Relaxed structures from a DFT study of Mn substituting for Al at the coincidence interface of NiAl(110) with N-terminated wurtzite AlN(000-1)

They can include metastable forms and reference structures, such as a clean host or a free molecule. Learned potentials proposed many of the starting structures, and made any amorphous part.

A periodic cell (Al97MnN44Ni54, net moment 4.8 μB), relaxed in r2SCAN with the first 38 atoms held:
196
Lattice="0 8.0993 0 -11.4542 0 0 0.2327 -0.3445 24.4566" pbc="T T T"
N -10.831 3.317 20.547
N -6.683 7.758 20.545
N -9.78 0.406 20.621
N -1.451 1.138 20.65
N -4.585 1.871 20.622
N -7.696 2.583 20.568
N -2.509 4.079 20.589
N -5.62 4.825 20.615
N -8.712 5.543 20.612
N -0.382 6.274 20.596
N -3.549 7.023 20.559
Al -2.155 5.847 21.09
Al -3.206 0.655 21.216
Al -6.334 1.389 21.159
Al -9.443 2.183 21.192
Al -1.115 2.923 21.241
Al -10.458 5.036 21.162
Al -5.301 6.611 21.161
Al -0.059 -0.08 21.291
Al -4.247 3.633 21.283
Al -7.349 4.309 21.256
Al -8.4 7.311 21.261
Ni -6.362 7.704 23.45
Ni -9.267 3.592 23.529
Ni -3.523 7.71 23.565
Al -10.706 1.596 23.739
Al -7.821 1.606 23.709
Al -4.938 1.633 23.685
Al -2.098 1.623 23.724
Ni -6.432 3.643 23.675
Ni -0.684 3.629 23.657
Ni -3.584 3.658 23.727
Al -7.819 5.661 23.746
Ni -9.199 7.661 23.707
Ni -0.631 7.693 23.741
Al -10.674 5.668 23.791
Al -4.978 5.652 23.759
Al -2.094 5.662 23.805
Al -10.909 3.974 1.224
Al -8.072 3.974 1.227
Al -8.018 8.03 1.225
Al -5.205 8.043 1.183
Al -2.358 8.038 1.235
Ni -9.475 1.93 1.269
Ni -6.616 1.978 1.269
Ni -3.777 1.981 1.297
Ni -0.913 1.95 1.295
Al -5.208 3.987 1.267
Al -2.333 3.987 1.256
Ni -9.458 6.006 1.327
Ni -6.629 5.993 1.335
Ni -3.791 6.015 1.302
Ni -0.89 6.01 1.304
Al -10.907 8.027 1.269
Al -10.936 1.958 3.278
Al -8.052 1.955 3.273
Al -5.178 1.959 3.283
Al -2.341 1.959 3.299
Ni -9.495 3.98 3.257
Ni -6.619 3.987 3.307
Ni -3.755 3.986 3.316
Ni -0.91 3.979 3.272
Al -10.93 6.004 3.315
Al -8.055 6.008 3.326
Al -5.183 6.011 3.324
Al -2.333 6.009 3.318
Ni -9.485 8.032 3.291
Ni -6.602 8.035 3.252
Ni -3.767 8.034 3.26
Ni -0.922 8.033 3.281
Ni -9.519 1.945 5.247
Ni -6.586 1.954 5.245
Al -10.945 -0.066 5.3
Al -5.169 -0.072 5.316
Al -2.345 -0.066 5.339
Ni -3.744 1.971 5.328
Ni -0.934 1.956 5.309
Al -10.942 3.985 5.304
Al -8.074 3.985 5.29
Al -5.185 3.984 5.336
Ni -9.522 6.017 5.343
Ni -6.605 5.986 5.338
Al -8.041 8.023 5.286
Al -2.316 3.988 5.364
Ni -3.739 5.996 5.357
Ni -0.913 6.022 5.364
Al -8.042 1.958 7.178
Ni -9.516 -0.073 7.284
Ni -6.603 -0.086 7.311
Ni -0.887 -0.064 7.343
Al -10.955 1.982 7.298
Al -5.201 1.97 7.327
Ni -9.49 3.969 7.285
Ni -6.668 4.008 7.332
Al -8.075 6.018 7.325
Ni -3.743 -0.051 7.402
Al -2.336 1.977 7.427
Ni -3.791 3.995 7.38
Ni -0.871 3.98 7.402
Al -10.91 5.963 7.413
Al -5.188 6.021 7.378
Al -2.313 5.991 7.434
Ni -9.433 1.941 9.092
Ni -6.754 2.069 9.212
Al -8.051 0.058 9.257
Al -10.821 -0.05 9.371
Al -2.236 -0.061 9.382
Al -5.271 -0.027 9.377
Ni -0.775 1.9 9.421
Ni -10.81 3.934 9.411
Mn -2.348 3.944 9.437
Al -8.243 4.002 9.399
Al -5.299 4.045 9.361
Ni -9.438 6.118 9.425
Ni -6.719 6.097 9.387
Ni -3.923 1.957 9.459
Ni -0.781 5.999 9.484
Ni -3.771 6.062 9.474
Ni -3.685 -0.069 11.206
Al -10.281 2.199 11.211
Ni -0.67 -0.051 11.292
Al -5.764 1.955 11.298
Ni -0.861 3.561 11.302
Ni -4.035 3.829 11.33
Ni -6.831 4.35 11.274
Al -10.731 5.395 11.294
Al -8.081 6.492 11.317
Al -2.245 5.891 11.394
Al -5.208 6.119 11.361
Al -2.468 1.898 11.461
N -9.529 2.156 12.988
N -8.355 7.252 13.039
N -3.162 0.764 13.1
N -6.263 1.454 13.07
N -0.094 -0.044 13.185
N -1.176 2.912 13.202
N -7.37 4.377 13.187
N -10.497 5.171 13.173
N -5.274 6.575 13.208
N -4.227 3.661 13.289
N -2.161 5.875 13.279
Al -9.785 0.375 13.607
Al -7.737 2.613 13.588
Al -10.863 3.38 13.698
Al -3.527 7.086 13.74
Al -6.637 7.794 13.667
Al -1.399 1.134 13.793
Al -4.55 1.912 13.784
Al -2.506 4.118 13.794
Al -5.631 4.8 13.777
Al -8.733 5.532 13.774
Al -0.421 6.341 13.791
N -9.767 0.384 15.546
N -7.712 2.589 15.544
N -10.816 3.342 15.605
N -8.74 5.548 15.644
N -3.536 7.052 15.647
N -6.667 7.772 15.581
N -1.448 1.135 15.666
N -4.57 1.863 15.659
N -2.487 4.088 15.692
N -5.623 4.813 15.668
N -0.401 6.289 15.679
Al -0.048 -0.047 16.217
Al -6.335 1.423 16.184
Al -9.438 2.136 16.164
Al -1.11 2.898 16.226
Al -4.24 3.634 16.232
Al -7.367 4.34 16.195
Al -10.48 5.095 16.225
Al -2.157 5.851 16.232
Al -5.292 6.582 16.196
Al -8.405 7.315 16.19
Al -3.192 0.694 16.253
N -0.067 -0.021 18.12
N -3.197 0.721 18.141
N -6.328 1.444 18.087
N -9.446 2.163 18.072
N -1.118 2.911 18.117
N -4.252 3.652 18.126
N -7.37 4.374 18.101
N -10.478 5.115 18.119
N -2.158 5.869 18.134
N -5.297 6.6 18.097
N -8.419 7.331 18.09
Al -9.781 0.42 18.713
Al -1.446 1.161 18.734
Al -4.587 1.901 18.709
Al -7.709 2.621 18.671
Al -10.824 3.35 18.666
Al -2.504 4.096 18.691
Al -5.628 4.838 18.701
Al -8.728 5.572 18.699
Al -0.396 6.315 18.69
Al -3.551 7.055 18.67
Al -6.677 7.785 18.657

A periodic cell (Al97MnN44Ni54, net moment 4.6 μB), relaxed in r2SCAN with the first 38 atoms held:
196
Lattice="0 8.0993 0 -11.4542 0 0 0.2327 -0.3445 24.4566" pbc="T T T"
N -10.831 3.317 20.547
N -6.683 7.758 20.545
N -9.78 0.406 20.621
N -1.451 1.138 20.65
N -4.585 1.871 20.622
N -7.696 2.583 20.568
N -2.509 4.079 20.589
N -5.62 4.825 20.615
N -8.712 5.543 20.612
N -0.382 6.274 20.596
N -3.549 7.023 20.559
Al -2.155 5.847 21.09
Al -3.206 0.655 21.216
Al -6.334 1.389 21.159
Al -9.443 2.183 21.192
Al -1.115 2.923 21.241
Al -10.458 5.036 21.162
Al -5.301 6.611 21.161
Al -0.059 -0.08 21.291
Al -4.247 3.633 21.283
Al -7.349 4.309 21.256
Al -8.4 7.311 21.261
Ni -6.362 7.704 23.45
Ni -9.267 3.592 23.529
Ni -3.523 7.71 23.565
Al -10.706 1.596 23.739
Al -7.821 1.606 23.709
Al -4.938 1.633 23.685
Al -2.098 1.623 23.724
Ni -6.432 3.643 23.675
Ni -0.684 3.629 23.657
Ni -3.584 3.658 23.727
Al -7.819 5.661 23.746
Ni -9.199 7.661 23.707
Ni -0.631 7.693 23.741
Al -10.674 5.668 23.791
Al -4.978 5.652 23.759
Al -2.094 5.662 23.805
Al -10.908 3.973 1.226
Al -8.072 3.973 1.228
Al -8.017 8.029 1.224
Al -5.203 8.042 1.184
Al -2.356 8.037 1.234
Ni -9.474 1.929 1.268
Ni -0.909 1.949 1.295
Ni -6.616 1.978 1.269
Ni -3.774 1.98 1.298
Al -5.206 3.987 1.268
Al -2.329 3.987 1.258
Ni -9.457 6.004 1.327
Ni -6.629 5.992 1.335
Ni -3.789 6.015 1.302
Ni -0.887 6.009 1.303
Al -10.904 8.026 1.268
Al -10.931 1.958 3.281
Al -8.053 1.955 3.276
Al -5.177 1.958 3.28
Al -2.332 1.959 3.299
Ni -9.494 3.979 3.262
Ni -6.619 3.986 3.306
Ni -3.749 3.983 3.318
Ni -0.904 3.978 3.282
Al -10.927 6.002 3.318
Al -8.055 6.006 3.329
Al -5.181 6.01 3.32
Al -2.326 6.007 3.317
Ni -9.483 8.029 3.287
Ni -6.603 8.034 3.252
Ni -3.761 8.035 3.262
Ni -0.916 8.032 3.275
Ni -6.581 1.955 5.242
Al -10.94 -0.066 5.296
Al -5.166 -0.074 5.312
Al -2.334 -0.069 5.335
Ni -9.52 1.949 5.255
Ni -3.738 1.966 5.315
Ni -0.923 1.96 5.316
Al -10.94 3.985 5.323
Al -8.071 3.984 5.293
Al -5.175 3.981 5.333
Ni -6.596 5.983 5.335
Ni -3.735 5.995 5.346
Al -8.037 8.022 5.283
Al -2.311 3.986 5.37
Ni -9.523 6.012 5.352
Ni -0.905 6.018 5.369
Al -8.034 1.958 7.174
Ni -9.501 -0.069 7.259
Ni -6.594 -0.088 7.312
Ni -0.874 -0.065 7.34
Al -10.951 1.974 7.324
Al -5.187 1.962 7.319
Ni -9.482 3.978 7.301
Ni -6.645 3.999 7.322
Al -8.059 6.015 7.32
Ni -3.739 -0.056 7.392
Al -2.337 1.957 7.4
Ni -3.78 3.986 7.401
Ni -0.892 3.974 7.442
Al -10.913 5.975 7.437
Al -5.178 6.017 7.375
Al -2.316 6 7.414
Ni -9.412 1.947 9.094
Al -8.061 0.045 9.242
Ni -6.729 2.05 9.198
Mn -10.811 -0.073 9.447
Al -2.217 -0.087 9.372
Al -5.255 -0.029 9.374
Ni -0.843 1.928 9.417
Ni -10.789 3.91 9.426
Al -2.381 3.939 9.416
Al -8.207 3.979 9.398
Al -5.308 4.036 9.366
Ni -9.408 6.055 9.413
Ni -6.698 6.096 9.389
Ni -3.887 1.961 9.453
Ni -0.84 5.891 9.493
Ni -3.757 6.034 9.476
Ni -3.667 -0.061 11.2
Al -10.335 2.149 11.201
Ni -0.723 -0.022 11.33
Al -5.752 1.955 11.291
Ni -0.923 3.634 11.258
Ni -4.001 3.842 11.315
Ni -6.825 4.364 11.277
Al -10.732 5.415 11.29
Al -8.088 6.504 11.31
Al -2.258 5.908 11.415
Al -5.202 6.136 11.362
Al -2.454 1.907 11.497
N -9.549 2.156 12.976
N -8.361 7.255 13.038
N -3.169 0.766 13.11
N -6.268 1.457 13.063
N -0.102 -0.045 13.199
N -1.189 2.911 13.174
N -7.374 4.377 13.183
N -10.503 5.171 13.168
N -5.278 6.576 13.21
N -4.23 3.661 13.28
N -2.168 5.88 13.296
Al -9.791 0.376 13.607
Al -7.749 2.613 13.576
Al -10.873 3.381 13.689
Al -3.536 7.09 13.748
Al -6.642 7.797 13.664
Al -1.405 1.136 13.802
Al -4.559 1.915 13.785
Al -2.513 4.118 13.791
Al -5.635 4.8 13.774
Al -8.738 5.532 13.768
Al -0.425 6.337 13.799
N -9.771 0.385 15.546
N -7.719 2.589 15.537
N -10.825 3.342 15.598
N -8.744 5.547 15.64
N -6.671 7.773 15.579
N -1.452 1.138 15.67
N -4.577 1.865 15.659
N -2.491 4.086 15.69
N -5.626 4.813 15.665
N -0.404 6.288 15.684
N -3.542 7.055 15.652
Al -0.052 -0.047 16.218
Al -6.342 1.424 16.183
Al -9.444 2.137 16.16
Al -1.114 2.901 16.23
Al -4.245 3.635 16.233
Al -7.372 4.339 16.191
Al -10.483 5.094 16.224
Al -2.161 5.851 16.232
Al -5.298 6.582 16.196
Al -8.409 7.315 16.188
Al -3.199 0.697 16.255
N -0.069 -0.021 18.12
N -3.2 0.722 18.142
N -6.332 1.445 18.086
N -9.449 2.163 18.07
N -1.121 2.912 18.118
N -4.255 3.653 18.126
N -7.372 4.374 18.098
N -10.479 5.115 18.118
N -2.161 5.869 18.134
N -5.3 6.6 18.097
N -8.422 7.331 18.088
Al -9.783 0.421 18.713
Al -1.448 1.162 18.735
Al -4.591 1.902 18.709
Al -7.712 2.621 18.67
Al -10.826 3.35 18.667
Al -2.507 4.096 18.692
Al -5.631 4.838 18.701
Al -8.73 5.572 18.699
Al -0.398 6.315 18.689
Al -3.554 7.056 18.67
Al -6.68 7.785 18.657

A periodic cell (Al97MnN44Ni54, net moment 4.9 μB), relaxed in r2SCAN with the first 38 atoms held:
196
Lattice="0 8.0993 0 -11.4542 0 0 0.2327 -0.3445 24.4566" pbc="T T T"
N -10.831 3.317 20.547
N -6.683 7.758 20.545
N -9.78 0.406 20.621
N -1.451 1.138 20.65
N -4.585 1.871 20.622
N -7.696 2.583 20.568
N -2.509 4.079 20.589
N -5.62 4.825 20.615
N -8.712 5.543 20.612
N -0.382 6.274 20.596
N -3.549 7.023 20.559
Al -2.155 5.847 21.09
Al -3.206 0.655 21.216
Al -6.334 1.389 21.159
Al -9.443 2.183 21.192
Al -1.115 2.923 21.241
Al -10.458 5.036 21.162
Al -5.301 6.611 21.161
Al -0.059 -0.08 21.291
Al -4.247 3.633 21.283
Al -7.349 4.309 21.256
Al -8.4 7.311 21.261
Ni -6.362 7.704 23.45
Ni -9.267 3.592 23.529
Ni -3.523 7.71 23.565
Al -10.706 1.596 23.739
Al -7.821 1.606 23.709
Al -4.938 1.633 23.685
Al -2.098 1.623 23.724
Ni -6.432 3.643 23.675
Ni -0.684 3.629 23.657
Ni -3.584 3.658 23.727
Al -7.819 5.661 23.746
Ni -9.199 7.661 23.707
Ni -0.631 7.693 23.741
Al -10.674 5.668 23.791
Al -4.978 5.652 23.759
Al -2.094 5.662 23.805
Al -10.913 3.976 1.223
Al -8.076 3.976 1.224
Al -8.023 8.032 1.224
Al -5.211 8.045 1.181
Al -2.363 8.04 1.232
Ni -9.478 1.933 1.266
Ni -6.622 1.98 1.266
Ni -3.784 1.981 1.295
Ni -0.915 1.952 1.292
Al -5.213 3.99 1.264
Al -2.338 3.989 1.255
Ni -9.462 6.008 1.327
Ni -6.635 5.995 1.332
Ni -3.796 6.017 1.301
Ni -0.893 6.012 1.303
Al -10.909 8.029 1.268
Al -10.941 1.963 3.273
Al -8.06 1.96 3.272
Al -5.191 1.964 3.278
Al -2.352 1.965 3.289
Ni -9.5 3.985 3.253
Ni -6.63 3.992 3.303
Ni -3.768 3.991 3.314
Ni -0.917 3.983 3.272
Al -10.937 6.009 3.314
Al -8.063 6.014 3.326
Al -5.196 6.016 3.319
Al -2.341 6.013 3.312
Ni -9.491 8.035 3.292
Ni -6.614 8.04 3.251
Ni -3.779 8.04 3.257
Ni -0.929 8.038 3.274
Ni -9.527 1.953 5.245
Ni -6.595 1.963 5.245
Al -10.955 -0.058 5.293
Al -8.05 -0.069 5.288
Al -5.187 -0.063 5.314
Al -2.361 -0.058 5.322
Ni -3.765 1.977 5.315
Ni -0.949 1.97 5.289
Al -10.954 3.995 5.301
Al -8.08 3.993 5.287
Al -5.199 3.993 5.336
Ni -9.531 6.024 5.347
Ni -6.616 5.994 5.34
Ni -3.761 6.008 5.342
Al -2.336 3.998 5.355
Ni -0.925 6.029 5.361
Al -8.05 1.968 7.174
Ni -9.535 -0.066 7.279
Ni -6.612 -0.073 7.322
Ni -0.908 -0.051 7.319
Al -10.985 2.001 7.279
Al -5.213 1.983 7.334
Ni -9.493 3.983 7.267
Ni -6.676 4.021 7.338
Al -8.087 6.032 7.331
Ni -3.765 -0.037 7.389
Al -2.36 1.973 7.386
Ni -3.801 4.005 7.392
Ni -0.926 3.997 7.398
Al -10.93 5.969 7.413
Al -5.201 6.033 7.38
Al -2.338 6.021 7.407
Ni -9.469 1.97 9.043
Ni -6.772 2.092 9.223
Al -10.874 -0.021 9.343
Al -8.078 0.087 9.261
Al -2.25 -0.063 9.368
Al -5.274 -0.007 9.383
Ni -0.851 1.943 9.392
Ni -10.833 3.95 9.368
Al -8.277 4.022 9.413
Al -2.391 3.973 9.383
Al -5.32 4.054 9.373
Ni -6.728 6.116 9.391
Ni -9.462 6.15 9.43
Ni -3.879 1.973 9.458
Ni -0.825 5.964 9.485
Ni -3.77 6.056 9.473
Ni -3.677 -0.044 11.207
Mn -10.376 2.094 11.245
Ni -0.978 3.708 11.21
Ni -0.695 -0.107 11.284
Al -5.758 1.97 11.305
Ni -3.979 3.85 11.305
Ni -6.84 4.361 11.275
Al -10.721 5.382 11.293
Al -8.087 6.515 11.32
Al -2.255 5.918 11.412
Al -5.207 6.131 11.361
Al -2.404 1.899 11.496
N -3.145 0.764 13.107
N -6.245 1.457 13.076
N -9.49 2.158 13.108
N -1.161 2.901 13.136
N -8.343 7.249 13.05
N -0.073 -0.044 13.174
N -7.346 4.374 13.19
N -10.484 5.159 13.168
N -5.26 6.577 13.208
N -4.21 3.659 13.271
N -2.152 5.883 13.295
Al -9.764 0.381 13.632
Al -7.724 2.613 13.617
Al -10.837 3.368 13.705
Al -3.518 7.091 13.75
Al -6.626 7.797 13.671
Al -1.377 1.129 13.794
Al -4.536 1.914 13.785
Al -2.488 4.113 13.777
Al -5.612 4.8 13.777
Al -8.717 5.523 13.773
Al -0.403 6.339 13.788
N -9.76 0.372 15.57
N -7.689 2.591 15.57
N -10.821 3.346 15.614
N -8.729 5.542 15.646
N -6.656 7.772 15.586
N -1.434 1.137 15.664
N -4.558 1.865 15.66
N -2.475 4.083 15.68
N -5.607 4.815 15.668
N -0.391 6.29 15.677
N -3.527 7.055 15.653
Al -0.039 -0.05 16.225
Al -6.321 1.422 16.193
Al -9.43 2.136 16.154
Al -1.103 2.899 16.233
Al -4.228 3.634 16.231
Al -7.353 4.341 16.202
Al -10.473 5.095 16.227
Al -2.147 5.848 16.225
Al -5.282 6.582 16.199
Al -8.395 7.309 16.196
Al -3.181 0.696 16.254
N -0.065 -0.022 18.125
N -3.191 0.721 18.142
N -6.319 1.442 18.095
N -9.442 2.163 18.071
N -1.116 2.91 18.121
N -4.245 3.652 18.125
N -7.362 4.376 18.106
N -10.472 5.116 18.122
N -2.153 5.866 18.13
N -5.29 6.599 18.1
N -8.412 7.329 18.095
Al -9.776 0.421 18.71
Al -1.442 1.161 18.736
Al -4.581 1.901 18.709
Al -7.704 2.62 18.668
Al -10.819 3.349 18.664
Al -2.5 4.096 18.692
Al -5.622 4.838 18.702
Al -8.723 5.571 18.701
Al -0.392 6.314 18.69
Al -3.545 7.054 18.668
Al -6.671 7.784 18.659

A periodic cell (Al97MnN44Ni54, net moment 4.5 μB), relaxed in r2SCAN with the first 38 atoms held:
196
Lattice="0 8.0993 0 -11.4542 0 0 0.2327 -0.3445 24.4566" pbc="T T T"
N -10.831 3.317 20.547
N -6.683 7.758 20.545
N -9.78 0.406 20.621
N -1.451 1.138 20.65
N -4.585 1.871 20.622
N -7.696 2.583 20.568
N -2.509 4.079 20.589
N -5.62 4.825 20.615
N -8.712 5.543 20.612
N -0.382 6.274 20.596
N -3.549 7.023 20.559
Al -2.155 5.847 21.09
Al -3.206 0.655 21.216
Al -6.334 1.389 21.159
Al -9.443 2.183 21.192
Al -1.115 2.923 21.241
Al -10.458 5.036 21.162
Al -5.301 6.611 21.161
Al -0.059 -0.08 21.291
Al -4.247 3.633 21.283
Al -7.349 4.309 21.256
Al -8.4 7.311 21.261
Ni -6.362 7.704 23.45
Ni -9.267 3.592 23.529
Ni -3.523 7.71 23.565
Al -10.706 1.596 23.739
Al -7.821 1.606 23.709
Al -4.938 1.633 23.685
Al -2.098 1.623 23.724
Ni -6.432 3.643 23.675
Ni -0.684 3.629 23.657
Ni -3.584 3.658 23.727
Al -7.819 5.661 23.746
Ni -9.199 7.661 23.707
Ni -0.631 7.693 23.741
Al -10.674 5.668 23.791
Al -4.978 5.652 23.759
Al -2.094 5.662 23.805
Al -10.907 3.967 1.224
Al -8.069 3.967 1.227
Al -8.016 8.025 1.223
Al -5.203 8.039 1.182
Al -2.356 8.034 1.234
Ni -9.471 1.924 1.271
Ni -0.908 1.944 1.299
Ni -6.615 1.971 1.271
Ni -3.776 1.975 1.3
Al -5.205 3.981 1.267
Al -2.33 3.981 1.257
Ni -9.455 5.999 1.322
Ni -6.627 5.985 1.331
Ni -3.789 6.011 1.299
Ni -0.887 6.004 1.3
Al -10.902 8.022 1.267
Ni -6.601 8.02 3.248
Al -10.926 1.947 3.281
Al -8.049 1.944 3.282
Al -5.179 1.947 3.287
Al -2.332 1.948 3.298
Ni -9.489 3.969 3.256
Ni -6.617 3.973 3.308
Ni -3.751 3.971 3.318
Ni -0.902 3.965 3.278
Al -10.924 5.991 3.308
Al -8.051 5.995 3.323
Al -5.178 5.998 3.317
Al -2.328 5.996 3.308
Ni -9.479 8.019 3.288
Ni -3.763 8.026 3.259
Ni -0.912 8.02 3.275
Ni -9.517 1.933 5.265
Ni -6.581 1.944 5.262
Ni -0.917 1.94 5.309
Ni -3.735 1.951 5.32
Al -10.936 3.968 5.316
Al -8.071 3.967 5.294
Al -5.173 3.965 5.34
Ni -9.518 6.001 5.333
Ni -6.593 5.97 5.323
Ni -3.73 5.978 5.34
Ni -0.907 6.008 5.342
Al -10.933 8.018 5.3
Al -8.036 8.009 5.285
Al -5.164 8.011 5.311
Al -2.335 8.016 5.328
Al -2.302 3.969 5.365
Al -8.04 1.93 7.191
Ni -6.592 -0.103 7.305
Ni -0.878 -0.08 7.338
Al -5.186 1.943 7.329
Al -10.942 1.961 7.317
Ni -9.485 3.954 7.306
Ni -6.658 3.978 7.335
Al -8.058 5.991 7.296
Ni -9.506 7.996 7.296
Ni -3.732 -0.076 7.39
Al -2.322 1.934 7.401
Ni -3.747 3.957 7.391
Ni -0.879 3.951 7.449
Al -10.925 5.943 7.386
Al -5.165 5.989 7.358
Al -2.306 5.981 7.406
Ni -9.418 1.886 9.118
Ni -6.746 2.021 9.217
Al -8.033 -0.02 9.283
Al -5.266 3.982 9.336
Ni -9.444 6.042 9.33
Ni -6.68 6.01 9.318
Al -10.821 -0.103 9.374
Al -5.257 -0.071 9.361
Al -2.225 -0.106 9.382
Ni -3.864 1.922 9.447
Ni -0.796 1.875 9.43
Ni -10.787 3.889 9.437
Al -2.349 3.916 9.416
Al -8.232 3.965 9.437
Ni -0.804 5.916 9.481
Ni -3.745 6.005 9.468
Ni -3.695 -0.073 11.195
Al -10.324 2.166 11.22
Ni -6.728 4.214 11.241
Ni -0.662 -0.093 11.294
Al -5.73 1.884 11.292
Ni -0.919 3.611 11.267
Ni -3.98 3.823 11.306
Al -10.729 5.42 11.289
Al -5.206 6.1 11.344
Al -2.245 5.901 11.408
Mn -8.042 6.416 11.353
Al -2.442 1.872 11.492
N -9.553 2.168 12.986
N -3.165 0.766 13.105
N -6.262 1.458 13.072
N -7.382 4.401 13.139
N -8.389 7.296 13.148
N -0.102 -0.036 13.193
N -1.188 2.909 13.178
N -10.507 5.174 13.166
N -5.286 6.579 13.19
N -4.233 3.666 13.271
N -2.169 5.882 13.29
Al -9.792 0.388 13.636
Al -7.747 2.627 13.561
Al -10.874 3.389 13.697
Al -3.541 7.09 13.741
Al -6.659 7.802 13.676
Al -1.404 1.135 13.806
Al -4.556 1.92 13.785
Al -2.514 4.12 13.787
Al -5.643 4.807 13.765
Al -8.747 5.557 13.78
Al -0.425 6.348 13.793
N -7.719 2.597 15.529
N -9.785 0.401 15.573
N -10.83 3.35 15.603
N -3.544 7.057 15.647
N -6.662 7.777 15.595
N -1.456 1.141 15.673
N -4.575 1.872 15.659
N -2.493 4.091 15.686
N -5.63 4.817 15.658
N -8.747 5.543 15.652
N -0.405 6.295 15.682
Al -0.056 -0.041 16.228
Al -6.341 1.43 16.181
Al -9.445 2.148 16.166
Al -1.118 2.904 16.23
Al -4.246 3.641 16.23
Al -7.373 4.342 16.195
Al -10.487 5.099 16.229
Al -2.162 5.855 16.228
Al -5.298 6.585 16.199
Al -8.411 7.321 16.179
Al -3.202 0.699 16.254
N -0.073 -0.018 18.128
N -3.203 0.723 18.142
N -6.332 1.449 18.087
N -9.448 2.17 18.075
N -1.123 2.914 18.119
N -4.255 3.655 18.125
N -7.371 4.376 18.101
N -10.482 5.118 18.122
N -2.162 5.871 18.132
N -5.299 6.6 18.1
N -8.423 7.334 18.087
Al -9.783 0.423 18.71
Al -1.451 1.164 18.735
Al -4.592 1.904 18.707
Al -7.711 2.625 18.672
Al -10.827 3.353 18.667
Al -2.508 4.099 18.691
Al -5.631 4.84 18.702
Al -8.73 5.576 18.696
Al -0.4 6.317 18.691
Al -3.554 7.057 18.67
Al -6.681 7.787 18.653
